amorphous Al2O3 with 7.2 OH/nm², reaction MoCl5 → MoCl4* + Cl* at a full inhibitor layer of butanoic acid (bound by nPrCOOH + OH* → C4H7O2* + H2O; 4.5 per nm²), surface cell area 1.11 nm², p = 10 Pa; transition-state theory on HSE06-D3(BJ)//r²SCAN+rVV10 (remark: not checked against measurements; from a constrained structure, not a true saddle; one patch of a glass that a learned potential made; the slab has a lower form; with estimated vibrations); log10(k/s⁻¹) from the adsorbed state at 400 °C -13.8
bare W(110) surface, reaction AlMe2(OiPr) → AlMe(OiPr)* + Me* (AlMe2(OiPr) = isopropoxodimethylaluminium) at a full inhibitor layer of acetic acid (bound by AcOH → C2H3O2* + ½ H2; 7.4 per nm²), surface cell area 1.48 nm², p = 10 Pa; transition-state theory on rev-vdW-DF2//r²SCAN+rVV10 (remark: not checked against measurements; from a constrained structure, not a true saddle; the inhibitors move aside, over an unknown barrier; with estimated vibrations); log10(k/s⁻¹) from the adsorbed state at 250 °C -54.1
amorphous Si3N4 with 4.3 NH2 and 4.3 NH per nm², reaction N-[C3H7Cl2Si]* + Ru(EtCp)2 → N-Ru(EtCp)* + [C3H7Cl2Si]EtCp (Ru(EtCp)2 = bis(ethylcyclopentadienyl)ruthenium) at a full inhibitor layer of trichloro(propyl)silane (bound by Si(nPr)Cl3 + H* → SiC3H7Cl2* + HCl; 2.6 per nm²), less one molecule per cell,, 1.16 nm² cell, gas at 10 Pa; transition-state theory on optB88-vdW//r²SCAN+rVV10 (remark: not checked against measurements; a spectator ligand has slipped on or left its metal; from a constrained structure, not a true saddle; its edge-sharing tetrahedra may be unusually reactive; one patch of a glass that a learned potential made; the slab has a lower form; with estimated vibrations); log10(k/s⁻¹) from the adsorbed state at 250 °C -21.3
amorphous SiO2 with 4.1 OH/nm², reaction [C4H12NSi]* + Ru(cymene)(chd) → [C4H12NSi]Ru(cymene)* + chd (Ru(cymene)(chd) = (1,3-cyclohexadiene)(p-cymene)ruthenium) at a full inhibitor layer of bis(dimethylamino)dimethylsilane (bound by SiMe2(NMe2)2 + H* → SiC4H12N* + C2H7N; 2.1 per nm²), less one molecule per cell,, surface cell area 1.45 nm², p = 10 Pa; transition-state theory on rev-vdW-DF2//r²SCAN+rVV10 (remark: not checked against measurements; from a constrained structure, not a true saddle; one patch of a glass that a learned potential made; the reference layer relaxed to a lower form; the slab has a lower form; the true top may be higher; with estimated vibrations); log10(k/s⁻¹) from the adsorbed state at 250 °C -13.7
bare Ru(0001) surface, reaction Hf(NMe2)4 → C8H23HfN4* + H* (by C-H scission; Hf(NMe2)4 = tetrakis(dimethylamido)hafnium) at a full inhibitor layer of butylphosphonic acid (bound by BuPO3H2 → PC4H10O3* + ½ H2; 5.7 per nm²), less one molecule per cell,, surface cell area 1.57 nm², p = 10 Pa; transition-state theory on rev-vdW-DF2//r²SCAN+rVV10 (remark: not checked against measurements; from a constrained structure, not a true saddle; the reference layer relaxed to a lower form; with estimated vibrations); log10(k/s⁻¹) from the adsorbed state at 250 °C -34.4
bare Cu(111) surface, reaction Ru(EtCp)2 → Ru(EtCp)* + EtCp* (Ru(EtCp)2 = bis(ethylcyclopentadienyl)ruthenium) at a full inhibitor layer of CF3COOH (bound by CF3COOH → C2O2F3* + ½ H2; 6.1 per nm²), less one molecule per cell,, surface cell area 1.48 nm², p = 10 Pa; transition-state theory on rev-vdW-DF2//r²SCAN+rVV10 (remark: not checked against measurements; a surface atom is drawn up, over an unknown barrier; from a constrained structure, not a true saddle; the adsorbed precursor is ionized, so this holds only at about one per cell; the inhibitors move aside, over an unknown barrier; with estimated vibrations); log10(k/s⁻¹) from the adsorbed state at 250 °C -26.6
amorphous HfO2 with 6.7 OH/nm², reaction HexSH → C6H13S* + H* (by S-H scission; HexSH = hexanethiol), surface cell area 1.19 nm², p = 10 Pa; transition-state theory on ωB97M-V//r²SCAN+rVV10 (remark: r2SCAN+rVV10 missed its lab check on sticking probabilities; one patch of a glass that a learned potential made; other bonds change too; with estimated vibrations); log10(k/s⁻¹) from the adsorbed state at 250 °C 7.5